Within r2SCAN (VASP), aluminum occupying the silicon site at a fault with the (4,1) stacking sequence on the (0001) plane of CSi in P63mc (4H polytype, Zhdanov symbol read towards the Si-terminated face, charge state q = -1) (remark: not checked against measurements; uncertain by about 0.005 eV from the potential step across the fault) is found to have a segregation energy (on the site nearest the fault plane, negative if bound, from the bulk's hexagonal site, from the side of the polar fault on which the guest's energy is lower) of 0.014 eV and a segregation energy (on the lowest site near the fault, negative if bound, from the bulk's hexagonal site, from the side of the polar fault on which the guest's energy is lower) of -0.065 eV.
Cd on Ru's site at the top of the slip by 1/3[1-100] on (0001) in Ru in P63/mmc was studied in PBEsol on r2SCAN geometries (remark: not checked against measurements; the reference site may not be converged), where its ΔE_seg (site adjacent to the fault plane, nearest position, negative = segregation favored) equals -0.836 eV.